crystal & symmetry & case & functional & remark & formation energy [eV] \\
\hline
ScIn6GaN8 & C2/m & neutral N vacancy (site 4 of 4), 32-atom cell, from the pure elements & BEEF-vdW & doubtful: it includes the strain energy of another functional's geometry & 1.12 \\
GaIn$_2$N$_8$Sc$_5$ & Cm & neutral missing indium atom (v$_\text{In}$) (site 2 of 2), 32-site supercell, all Δμ = 0 relative to the elemental phases & r²SCAN & - & 5.74 \\
AgCl$_6$Cs$_2$Pb & I4/m & neutral missing lead atom (v$_\text{Pb}$), 40-site supercell, all Δμ = 0 relative to the elemental phases & HSE06 & doubtful: it includes the strain energy of another functional's geometry & 3.85 \\
Nb$_3$PdTi$_4$ & Pmmm & neutral missing niobium atom (v$_\text{Nb}$) (site 2 of 2), 32-site supercell, all Δμ = 0 relative to the elemental phases & r²SCAN & - & 1.59 \\
palladium silicide & P4/nmm & neutral palladium-on-silicon antisite (Pd$_\text{Si}$), 24-atom host supercell, Si-rich regime & PET-OMat-S (machine-learned potential) & - & 3.24 \\
In13Bi3 & Amm2 & neutral Bi vacancy (next to 2 Bi and 10 In), 32-atom cell, Bi-rich & PET-OMAD-S (machine-learned potential) & doubtful: it relaxed to a cell whose proportions differ from the given one's by over 8% & 0.37 \\
MgZn3Se3Te & Amm2 & neutral Mg-on-Zn antisite (next to 2 Se and 2 Te), 32-atom cell, from the pure elements & PBEsol & - & -0.80 \\
Ti4NbCN4 & R3m & neutral N vacancy (site 2 of 4), 40-atom cell, from the pure elements & PBEsol & - & 2.73 \\